First-principles data

Mn2V3O8 (P63mc), temperature: 300; r2SCAN+rVV10; four-phonon (4ph) share of scattering among the phonons responsible for heat transport at room temperature from the Peierls–Boltzmann equation in r2SCAN: 3.4 %; phonon mean free path at 50% cumulative lattice thermal conductivity at room temperature (BTE, r2SCAN): 24.9 nm